Benchmark for FeSO3·3H2O (P21/c)

Density
- lab: 2.55 g/cm³
- calculated, r2SCAN+U+rVV10: 2.52 g/cm³